{"compound": "reaction IrCp(CO)2* → IrCp(CO)* + CO* on Ir(111) precovered with 7.4 O per nm²", "system": "surface cell area 1.61 nm²", "method": "harmonic transition-state theory on rev-vdW-DF2", "remark": "this method missed its lab check on clean surfaces' barriers; may be too fast, as any rise to the separated fragments isn't counted", "log10 kf(200 °C) in s⁻¹": 11.5, "log10 kf(300 °C) in s⁻¹": 11.6, "log10 kf(400 °C) in s⁻¹": 11.7, "log10 of the probability of reaction per impinging gas molecule at 300 °C, provided the layer does not block it": 0.0}
{"compound": "elementary step Rh(CH₂CHCH₂)(CO)₂* → Rh(CH₂CHCH)(CO)₂* + H* on H-covered Rh(111) with 9.9 preadsorbed H atoms per nm²", "system": "surface cell area 1.01 nm²", "method": "harmonic transition-state theory on r2SCAN+rVV10//rev-vdW-DF2", "remark": "the same calculation in rev-vdW-DF2 missed its lab check on clean surfaces' barriers; the barrier may be too high, as the path starts above the reactants' lowest state; the slab's lower magnetic state isn't used; may be too fast, as any rise to the separated fragments isn't counted", "log10 kf(200 °C) in s⁻¹": 2.2, "log10 kf(300 °C) in s⁻¹": 3.8, "log10 kf(400 °C) in s⁻¹": 5.0, "log10 of the probability of reaction per impinging gas molecule at 300 °C, provided the layer does not block it": 0.0}